DFT results

## CaCu₄P₂ (space group R-3m), +0.5% biaxial strain in the (0001) plane
PET-OMAD-S (machine-learned potential) results
lowest zone-centre optic mode frequency (negative when imaginary): 88.78 cm⁻¹

## ordered Cd₀.₅Zn₀.₅PbSb₂ (space group I-4)
SevenNet-l3i5 (machine-learned potential) results
lowest zone-centre optic mode frequency (negative when imaginary): 28.98 cm⁻¹

## ordered Cd₀.₂₅Hg₀.₇₅Te (space group Amm2), +5.4% shear strain between [001] and [100]
PBEsol results
lowest zone-centre optic mode frequency (negative when imaginary): 18.59 cm⁻¹

## Ga₂S₂Te (space group I4₁md)
PBEsol results
lowest zone-centre optic mode frequency (negative when imaginary): 46.91 cm⁻¹
relative permittivity εr (electronic contribution, averaged over directions): 6.819
n_avg (long-wavelength limit, mean over directions): 2.611
birefringence Δn (ne − no): -0.093

## BaPdZn2 (space group R-3m), +1.2% biaxial strain in the (0001) plane
PET-OMAD-S (machine-learned potential) results
lowest zone-centre optic mode frequency (negative when imaginary): 59.13 cm⁻¹

## MoSe₂ (space group P-6m2)
r2SCAN+rVV10 results
lowest zone-centre optic mode frequency (negative when imaginary): 167.5 cm⁻¹

## OsPt₅ (space group Cmmm)
PBEsol results
lowest zone-centre optic mode frequency (negative when imaginary): 98.95 cm⁻¹

## ordered Mo₀.₅W₀.₅Se₂ (space group P-6m2)
rVV10 results
lowest zone-centre optic mode frequency (negative when imaginary): 22.44 cm⁻¹

## LaCoO₃ (space group Imma)
r²SCAN results
lowest zone-centre optic mode frequency (negative when imaginary): 55.16 cm⁻¹

## CsCuC₂ (space group P4₂/mmc)
PBEsol results
lowest zone-centre optic mode frequency (negative when imaginary): 28.48 cm⁻¹
relative permittivity εr (electronic contribution, averaged over directions): 3.784
n_avg (long-wavelength limit, mean over directions): 1.945

## CsPb₂F₅ (space group I4/mmm), +1.6% uniaxial strain along [100], other dimensions held
r²SCAN results
lowest zone-centre optic mode frequency (negative when imaginary): 49.10 cm⁻¹
relative permittivity εr (electronic contribution, averaged over directions): 3.091
n_avg (long-wavelength limit, mean over directions): 1.758

## Mg₃IrAu₂ (space group P4/mmm)
r²SCAN results
lowest zone-centre optic mode frequency (negative when imaginary): 59.03 cm⁻¹

## K6OSI2 (space group Fm-3m)
PBEsol results
lowest zone-centre optic mode frequency (negative when imaginary): -31.66 cm⁻¹
relative permittivity εr (electronic contribution, averaged over directions): 3.195
n_avg (long-wavelength limit, mean over directions): 1.788
birefringence Δn (ne − no): 0.000

## BaCaAu2P2 (space group P-3m1)
PET-OMAD-S (machine-learned potential) results
lowest zone-centre optic mode frequency (negative when imaginary): 57.73 cm⁻¹

## PdNiO2 (space group R-3m)
r²SCAN results
lowest zone-centre optic mode frequency (negative when imaginary): 146.6 cm⁻¹

## InSbSSe2 (space group P3m1)
PET-OMAD-S+D3(BJ) (machine-learned potential) results
lowest zone-centre optic mode frequency (negative when imaginary): 47.95 cm⁻¹